Calculated properties

With GGA-PBEsol, we obtain for Au$_{6}$Pt$_{5}$ (Immm) an average DOS within approximately ±0.4 eV of the Fermi level of 0.803 states/eV per atom. Calculations on TiMoSiC$_{3}$ (P3m1) with mBEEF yield an average DOS within approximately ±0.4 eV of the Fermi level of 0.206 states/eV per atom. With r²SCAN, we obtain for Pd$_{10}$CdGaAs$_{2}$ (Pmmm) (under biaxial strain of +1% in the (100) plane, other dimensions fixed) an average DOS within approximately ±0.4 eV of the Fermi level of 0.301 states/eV per atom, an energy difference ΔE with respect to the unstrained lattice of 3.265 meV per atom and a mean in-plane stress (negative in compression) of 3.293 GPa. Calculations on Fe$_{3}$In$_{2}$B$_{2}$ (Cmmm) (AFM, alternating (100) planes) with TM yield an average DOS within approximately ±0.4 eV of the Fermi level of 0.541 states/eV per atom and a maximum site-projected spin moment of 2.197 μ_B. Calculations on InV$_{4}$Cu$_{3}$O$_{12}$ (Im$\bar{3}$) with r²SCAN yield an average DOS within approximately ±0.4 eV of the Fermi level of 0.333 states/eV per atom, a spin polarisation in the vicinity of the Fermi level of 98.21 %, a polycrystalline shear modulus in the Voigt-Reuss-Hill approximation of 95.29 GPa, a VRH Young's modulus of 252.4 GPa, an elastic constant C$_{11}$ of 386.5 GPa and an elastic constant C$_{12}$ of 165.9 GPa. Calculations on CaFeNiSi$_{2}$ (C2) with LDA yield an average DOS within approximately ±0.4 eV of the Fermi level of 0.619 states/eV per atom. With HSE, we obtain for Zr3VSe8 (R-3m) an average DOS within approximately ±0.4 eV of the Fermi level of 0.276 states/eV per atom, a spin polarisation in the vicinity of the Fermi level of 37.15 % and a maximum site-projected spin moment of 1.837 μ_B. With r²SCAN+rVV10, we obtain for W$_{2}$TiMoTe$_{8}$ (P3m1) (-0.8% uniaxial strain parallel to [1$\bar{1}$00]) an average DOS within approximately ±0.4 eV of the Fermi level of 0.238 states/eV per atom, an energy difference ΔE with respect to the unstrained lattice of 0.603 meV per atom and an axial stress under uniaxial loading (tensile positive) of -0.838 GPa. With vdW-DF-C09, we obtain for tetragonal Au1 Co3 N1 (P$\bar{4}$m2) (remark: not the ground state) an average DOS within approximately ±0.4 eV of the Fermi level of 1.619 states/eV per atom and a maximum site-projected spin moment of 1.150 μ_B. Calculations on Mg$_{4}$Ta$_{2}$Pd$_{3}$Pt$_{3}$ (P4/mmm) with r²SCAN+rVV10 yield an average DOS within approximately ±0.4 eV of the Fermi level of 0.413 states/eV per atom. Calculations on Ni$_{4}$Cu$_{5}$Sn$_{3}$ (P3m1) (under biaxial strain of +1% in the (11$\bar{2}$0) plane, other dimensions fixed) with GGA-PBEsol yield an average DOS within approximately ±0.4 eV of the Fermi level of 0.479 states/eV per atom, an energy difference ΔE with respect to the unstrained lattice of 2.830 meV per atom and a mean in-plane stress (negative in compression) of 3.350 GPa. Calculations on Sr$_{4}$In$_{2}$Zn$_{6}$Sn$_{3}$Ge$_{5}$ (Fmm2) ((001)-plane biaxial strain: +1.5%) with LDA yield an average DOS within approximately ±0.4 eV of the Fermi level of 0.239 states/eV per atom. With LDA, we obtain for FeRuAg2O8 (I-4) an average DOS within approximately ±0.4 eV of the Fermi level of 0.360 states/eV per atom, a spin polarisation in the vicinity of the Fermi level of 24.43 % and a maximum site-projected spin moment of 0.782 μ_B. With r²SCAN+rVV10, we obtain for Hf$_{3}$ZrSe$_{3}$Te$_{5}$ (P3m1) an average DOS within approximately ±0.4 eV of the Fermi level of 0.195 states/eV per atom. With GGA-PBEsol, we obtain for ordered Sn$_{0.5}$Ge$_{0.5}$Pb$_{5}$ (P3m1) an average DOS within approximately ±0.4 eV of the Fermi level of 0.287 states/eV per atom. Calculations on Co4Pd4PtCu4 (I4/m) with GGA-PBEsol yield an average DOS within approximately ±0.4 eV of the Fermi level of 1.011 states/eV per atom, a spin polarisation in the vicinity of the Fermi level of -62.80 % and a maximum site-projected spin moment of 1.833 μ_B. With GGA-PBEsol, we obtain for RuIrNi4Al2C (P4/mmm) (+2.4% uniaxial strain along [110]) an average DOS within approximately ±0.4 eV of the Fermi level of 0.622 states/eV per atom, an energy difference ΔE with respect to the unstrained lattice of 3.629 meV per atom and an axial stress under uniaxial loading (tensile positive) of 4.144 GPa. With rev-vdW-DF2, we obtain for Cu$_{2}$CrSe$_{4}$ (C2) an average DOS within approximately ±0.4 eV of the Fermi level of 0.458 states/eV per atom, a spin polarisation in the vicinity of the Fermi level of 12.69 %, a maximum site-projected spin moment of 0.199 μ_B and a configurational energy (I$\bar{4}$2m ordering taken as zero) of 62.38 meV per atom. Calculations on NbB2 (P63/mmc) with LDA (VWN) yield an average DOS within approximately ±0.4 eV of the Fermi level of 0.123 states/eV per atom. With r²SCAN, we obtain for HfTiTa2Si8 (P2) (+2.25% shear strain between [001] and [010]) an average DOS within approximately ±0.4 eV of the Fermi level of 0.251 states/eV per atom, an energy difference ΔE with respect to the unstrained lattice of 2.489 meV per atom and a τ$_{shear}$ of 2.350 GPa. Calculations on Y$_{2}$NiPdAs$_{2}$ (Pmc2$_{1}$) with TASK yield an average DOS within approximately ±0.4 eV of the Fermi level of 0.299 states/eV per atom. With r²SCAN, we obtain for Y3P2Bi (P-3m1) (at 4 GPa) an average DOS within approximately ±0.4 eV of the Fermi level of 0.211 states/eV per atom. With r²SCAN, we obtain for AuNi$_{2}$Sn$_{3}$ (P6$_{3}$/mmc) an average DOS within approximately ±0.4 eV of the Fermi level of 0.421 states/eV per atom. Calculations on SnWS$_{3}$Se (C2/m) with r²SCAN+D3(BJ) yield an average DOS within approximately ±0.4 eV of the Fermi level of 0.324 states/eV per atom.